{"compound": "NiCu3", "space_group": "Pmmm", "method": "r2SCAN", "perceptual lightness L*": 84, "CIELAB a* (+ red, − green)": -1, "CIE 1976 b* coordinate": 4, "chroma C*": 4}
{"compound": "MgIr5Ga4", "space_group": "P4/mmm", "method": "r2SCAN", "perceptual lightness L*": 74, "CIELAB a* (+ red, − green)": 2, "CIE 1976 b* coordinate": 2, "chroma C*": 3}
{"compound": "Nd2Zn5Sn", "space_group": "Cmcm", "method": "r2SCAN", "perceptual lightness L*": 76, "CIELAB a* (+ red, − green)": 2, "CIE 1976 b* coordinate": -4, "chroma C*": 4}
{"compound": "BaSr4In2", "space_group": "R-3m", "method": "r2SCAN", "perceptual lightness L*": 76, "CIELAB a* (+ red, − green)": -4, "CIE 1976 b* coordinate": 12, "chroma C*": 13}
{"compound": "KRh2P2", "space_group": "I4/mmm", "method": "r2SCAN", "perceptual lightness L*": 66, "CIELAB a* (+ red, − green)": 1, "CIE 1976 b* coordinate": -11, "chroma C*": 11}
{"compound": "Ta3Nb4In", "space_group": "P4/mmm", "method": "r2SCAN", "perceptual lightness L*": 80, "CIELAB a* (+ red, − green)": -1, "CIE 1976 b* coordinate": 10, "chroma C*": 10}
{"compound": "AcPt3Zn2", "space_group": "P6/mmm", "method": "r2SCAN", "perceptual lightness L*": 80, "CIELAB a* (+ red, − green)": 1, "CIE 1976 b* coordinate": -1, "chroma C*": 2}
{"compound": "TaFe2Pd", "space_group": "P4/mmm", "method": "r2SCAN", "perceptual lightness L*": 82, "CIELAB a* (+ red, − green)": -2, "CIE 1976 b* coordinate": -1, "chroma C*": 2}
{"compound": "HfTaAs", "space_group": "Pnma", "method": "r2SCAN", "perceptual lightness L*": 78, "CIELAB a* (+ red, − green)": -1, "CIE 1976 b* coordinate": 3, "chroma C*": 3}
{"compound": "SrPd4In2", "space_group": "I4/mcm", "method": "r2SCAN", "perceptual lightness L*": 79, "CIELAB a* (+ red, − green)": 0.00, "CIE 1976 b* coordinate": 10, "chroma C*": 10}
{"compound": "Ru2MnGa", "space_group": "P4/mmm", "method": "r2SCAN", "perceptual lightness L*": 80, "CIELAB a* (+ red, − green)": 0.00, "CIE 1976 b* coordinate": 2, "chroma C*": 2}
{"compound": "Y2Pt9Cu", "space_group": "P4/mmm", "method": "r2SCAN", "perceptual lightness L*": 81, "CIELAB a* (+ red, − green)": -5, "CIE 1976 b* coordinate": -2, "chroma C*": 6}
{"compound": "Sc5Ga2Sn2", "space_group": "Cmce", "method": "r2SCAN", "perceptual lightness L*": 72, "CIELAB a* (+ red, − green)": 4, "CIE 1976 b* coordinate": 1, "chroma C*": 4}
{"compound": "La2Rh2Cu", "space_group": "Immm", "method": "r2SCAN", "perceptual lightness L*": 76, "CIELAB a* (+ red, − green)": 1, "CIE 1976 b* coordinate": 0.00, "chroma C*": 1}
{"compound": "Ni2Al2Si", "space_group": "P-3m1", "method": "r2SCAN", "perceptual lightness L*": 73, "CIELAB a* (+ red, − green)": 0.00, "CIE 1976 b* coordinate": 1, "chroma C*": 1}
{"compound": "Y3MgPd4", "space_group": "P4/mmm", "method": "r2SCAN", "perceptual lightness L*": 78, "CIELAB a* (+ red, − green)": 7, "CIE 1976 b* coordinate": 22, "chroma C*": 23}
{"compound": "Hf2TiNiIr2Al3", "space_group": "Amm2", "method": "r2SCAN", "perceptual lightness L*": 78, "CIELAB a* (+ red, − green)": 2, "CIE 1976 b* coordinate": 2, "chroma C*": 3}
{"compound": "Ca7Bi3O2", "space_group": "Cmmm", "method": "r2SCAN+rVV10", "perceptual lightness L*": 64, "CIELAB a* (+ red, − green)": -3, "CIE 1976 b* coordinate": -3, "chroma C*": 4}
{"compound": "SmCuSn", "space_group": "P6_3/mmc", "method": "r2SCAN", "perceptual lightness L*": 71, "CIELAB a* (+ red, − green)": 6, "CIE 1976 b* coordinate": 11, "chroma C*": 13}
{"compound": "RhAu2Zn5", "space_group": "I4/mmm", "method": "r2SCAN", "perceptual lightness L*": 80, "CIELAB a* (+ red, − green)": 3, "CIE 1976 b* coordinate": 8, "chroma C*": 8}
{"compound": "Y3Co2B2N3", "space_group": "I4/mmm", "method": "r2SCAN", "perceptual lightness L*": 67, "CIELAB a* (+ red, − green)": 0.00, "CIE 1976 b* coordinate": 3, "chroma C*": 3}
{"compound": "Nb2Ni2Pt", "space_group": "P4/mbm", "method": "r2SCAN", "perceptual lightness L*": 79, "CIELAB a* (+ red, − green)": -2, "CIE 1976 b* coordinate": -4, "chroma C*": 5}
{"compound": "Sc2CoRh", "space_group": "Fm-3m", "method": "r2SCAN", "perceptual lightness L*": 76, "CIELAB a* (+ red, − green)": 5, "CIE 1976 b* coordinate": 7, "chroma C*": 8}
{"compound": "Hf4PtAl", "space_group": "I422", "method": "r2SCAN", "perceptual lightness L*": 80, "CIELAB a* (+ red, − green)": 1, "CIE 1976 b* coordinate": 7, "chroma C*": 7}